Within rev-vdW-DF2, the band of the O-H stretch of OH bonded to Si (one mode per cell) at the reacting site before the step Ta-O-H* + HfCl4 → Ta-O-HfCl3* + HCl (earlier: TaCl5 binds at O-H and loses Cl as HCl, then H2O replaces the grafted group's Cl with OH, releasing HCl (four times)) on α-cristobalite SiO2(101) with 4.9 single silanols per nm² (1.6 nm² cell) (remark: not checked against measurements) is found to have an infrared intensity (per cell, field normal to the surface) of 3.4 km/mol.
The reaction H(g) → H(surface) on 4H-SiC(000-1):H (one H per top C atom) following adsorption of 6.1 H per square nanometre (surface area of 0.98 nm² per cell) was studied in rev-vdW-DF2//r2SCAN+rVV10 (remark: r2SCAN+rVV10 missed its lab check on metals; a rebuilt layer, which a real surface needn't reach; on the hexagonally stacked one of this polytype's two terraces), where its mean reaction energy (from zero up to this coverage) equals -2.32 eV.
Within transition-state theory with Eckart tunneling on PW6B95-D3(BJ)//ωB97X-D3(BJ), the gas-phase oxygen transfer Ir(EtCp)(CO) + N2O → IrO(EtCp)(CO) + N2 (remark: the same calculation in ωB97M-V missed its lab check on rates; needs a change of spin, so may be far slower; another path, which needs no crossing of spins, may set the rate; overstated, as the saddle lies below the reactants; strong spin-orbit coupling is left out; a far lower saddle may exist) is found to have a log10 of the rate constant in cm³ molecule⁻¹ s⁻¹ (100 °C, singlet path, high-pressure limit) of -12.8, a log10 of the rate constant in cm³ molecule⁻¹ s⁻¹ (200 °C, singlet path, high-pressure limit) of -13.2, a log10 of the rate constant in cm³ molecule⁻¹ s⁻¹ (300 °C, singlet path, high-pressure limit) of -13.5 and a log10 of the rate constant in cm³ molecule⁻¹ s⁻¹ (400 °C, singlet path, high-pressure limit) of -13.7.
magnesium-doped BeO, hexagonal BN-like polymorph with planarity enforced, 16.7% cation-site doping (unstressed, disorder represented by a single Be$_{40}$Mg$_{8}$O$_{48}$ quasirandom cell) was studied in r2SCAN+rVV10 (remark: not checked against measurements), where its lattice constant a equals 2.806 Å and its lattice constant c equals 4.821 Å.
Within DD-r2SCAN + one-dimensional multiphonon theory with HSE06 coupling, Ge on La's site in hexagonal La2O3 (P-3m1) (net spin 1 μB at charge 0 and 0 μB at charge -1, in a metastable form at charge 0) (remark: one charge is never the lowest (negative U); the host also self-traps holes; other routes probably dominate; such values missed their lab check badly, and real capture can be far faster) is found to have a direct multiphonon capture cross-section at 300 K (hole capture at charge -1) of 1.4e-20 cm².
Within DFT-HSE06, a strontium–nitrogen defect pair ($\mathrm{Sr_{Hf}}$–$\mathrm{N_{O}}$) in HfZrO$_{4}$ (Pc) (ordered alloy, lowest-energy configuration for each charge state) (remark: not checked against measurements) is found to have a change in formation energy at a hydrostatic volume change of -1.5% (charge +1, Fermi level at the valence band top) of 297 meV, a change in formation energy at a hydrostatic volume change of +1.5% (charge +1, Fermi level at the valence band top) of -298 meV, a change in formation energy at -2% biaxial strain in the (001) plane (charge +1, Fermi level at the valence band top) of 329 meV, a change in formation energy at +2% biaxial strain in the (001) plane (charge +1, Fermi level at the valence band top) of -370 meV, a change in formation energy at -1% strain under uniaxial stress along [100] (charge +1, Fermi level at the valence band top) of 97 meV and a change in formation energy at +1% strain under uniaxial stress along [100] (charge +1, Fermi level at the valence band top) of -98 meV.
Within r2SCAN molecular dynamics, the recoil ejection of Ga from the surface of GaN(10-10) surface without adsorbates (10.3 eV Ga recoil perpendicular to and away from the surface, site 0.26 Å below the outermost atom, 3 Ga–N surface bonds, cell area 0.99 nm², 0 K, one run) is found to have a gain in potential energy (at 9.87 fs) of 1.00 eV, a gain in potential energy (at 21.14 fs) of 3.02 eV, a gain in potential energy (at 34.19 fs) of 4.66 eV, a gain in potential energy (at 46.35 fs) of 5.15 eV, a gain in potential energy (at 62.44 fs) of 6.12 eV and a gain in potential energy (at 79.28 fs) of 7.09 eV.
The band of the Si-Cl stretch of Cl bonded to Si (mixed with the Si-Si stretch of Si bonded to three Cl and Si; the higher in wavenumber of 2 such; one mode per cell) at the reacting site after the step O-H* + O-Si(SiCl3)Cl2* → (O)2Si(SiCl3)Cl* + HCl (earlier: Si2Cl6 binds at O-H and loses Cl as HCl; SiCl3 = trichlorosilyl) on amorphous InGaZnO$_{4}$ with a surface OH density of 6.9 nm⁻² (in-plane cell area of 1.2 nm²) was studied in DFT-PBEsol (remark: one small patch, and a learned potential made the glass; another conformer than in r2SCAN+rVV10; the product may have lower forms), where its mean length of the stretching bonds equals 2.074 Å.
The etch step (*NH)(*O)SiF2 + HF(g) + NH3(g) → (*NH)SiF3 + *OH + NH3(g) (HF breaking the Si-O back bond, with NH3 as the proton's relay; once the site has reacted with 1 HF) on NH$_{2}$/OH/NH-terminated a-Si$_{2}$N$_{2}$O (1.7, 3.4 and 3.4 groups/nm², respectively) (Si site (starting bonds F 1.58, F 1.60, O 1.62, N 1.68 Å) whose 1.62 Å bond is broken, cell area 1.18 nm²) was studied in RPBE//r2SCAN+rVV10 (remark: not checked against measurements; its edge-sharing tetrahedra may be unusually reactive; one patch of a glass that a learned potential made; one site of one small amorphous model; the surface is metastable, as it has a lower form), where its reaction energy (from the separated reactants to the separated products) equals -0.27 eV and its reaction energy (from the separated reactants to the adsorbed products, before desorption) equals 0.12 eV.
Within HSE06 ΔSCF on r2SCAN+rVV10 geometries, a Co atom (in C2CoNO3; bonded to N and 2 C, and to N of the surface) of the adsorbed product of the step Co(CO)3(NO) → Co(CO)2(NO)* + CO on β-Si$_{3}$N$_{4}$(0001) (6.0 NH$_{2}$/nm², 6.0 NH/nm²) (at a coverage of 0.67/nm²) (remark: its lab check passed, but had no case like this; its calibration, in a metal, may not carry over; the product may have lower forms; less sure, as electrons probably drifted into a level that the hole pulls down; less sure for a transition metal in a compound) is found to have a core-level Co 2p3/2 binding energy (from the vacuum level of the adsorbate-free surface, calibrated to one measured line) of 784.57 eV.
An O atom (of a hydroxyl; neighbours Ga at 1.94 Å (which has 3 O), Ga at 1.99 Å (5 O); H at 0.974 Å; 0.97 Å from the defect) at interstitial H (charge -1; as a hydroxyl; nearest metals Ga at 2.3 Å, Ga at 2.5 Å, Ga at 2.5 Å, Zn at 3.0 Å and Zn at 3.5 Å) in gallium zinc oxide (amorphous, 1 Ga per 2 Zn) was studied in r2SCAN ΔSCF (remark: a learned potential made the glass; metals trap two of the electrons, and in HSE06 such forms are almost never as stable as charge +1; without the cell's charged background, about 0.2 eV higher per unit of positive charge), where its core-level O 1s binding-energy shift (relative to its element's mean in the defect-free film) equals 0.67 eV.
Within rev-vdW-DF2, the reaction CH2C(CH2)NCCH2* → CH2CNCCH2* + CH2* on Co/Si-terminated CoSi2(110) is found to have a C-C distance in the transition state (breaking bond) of 2.17 Å, a magnitude of the transition state's imaginary frequency (rigid slab) of 266 cm-1, a net Bader charge on the adsorbate in the transition state of -2.44 e and a zero-point correction to the forward barrier of -0.11 eV.
Within optB86b-vdW on r2SCAN geometries, substitutional rhenium on the silicon site ($\mathrm{Re_{Si}}$) in TaSi$_{2}$ (P6$_{2}$22) (chemical potentials bounded by the elemental phases or spontaneous vacancy formation, competing compounds not considered) (remark: not checked against measurements) is found to have a solution energy (Ta-rich, Re from bulk Re) of 1.56 eV and a solution energy (Si-rich, Re from bulk Re) of 2.24 eV.
the dissociation of adsorbed Si$_{3}$H$_{8}$ into adsorbed SiH$_{3}$SiH$_{2}$SiH$_{2}$ and H on I-covered, Si-terminated tetragonal MoSi$_{2}$(112) (5.6 I nm⁻²) (in-plane cell area 1.24 nm²) was studied in harmonic transition-state theory on RPBE//rev-vdW-DF2 (remark: the surface itself rearranges; the barrier may be far too high, as the path may not begin at the reactant's lowest pose; the layer rearranges into a higher form than its reference, and a lower one may exist; the search may have missed a lower arrangement of the layer; the reactant is unbound in this method, so this means little), where its log10 of the forward rate constant in s⁻¹ (200 °C) equals -8.8, its log10 of the forward rate constant in s⁻¹ (300 °C) equals -5.1 and its log10 of the forward rate constant in s⁻¹ (400 °C) equals -2.5.
A sulfur–carbon defect pair ($\mathrm{S_{Ge}}$–$\mathrm{C_{Ge}}$) in diamond-cubic Ge (Fd-3m) (at the measured lattice, charge +1, spin 1/2, about C3v symmetry, nucleus: Ge with 4 Ge at 2.45 Å, 7.49 Å from the atom with the most spin, mean of 3 alike) was studied in DFT-HSE06, where its net spin on the atom (in its Voronoi cell) equals 0.006 electrons and its net p spin on the atom (in its PAW sphere) equals 0.003 electrons.
Within TASK on r2SCAN geometries, CdTe:Br (F-43m, N_Br = 2.3×10²⁰ cm⁻³, 1.56% of Te sites) (ordered neutral dopants, r2SCAN+rVV10 lattice parameters of the pristine host, spin-orbit coupling neglected) (remark: not checked against measurements) is found to have a dopant scattering potential for electrons (rms matrix element times cell volume, between states 0.42 Å⁻¹ apart and 0.82 eV from the band edge) of 160 eV Å³.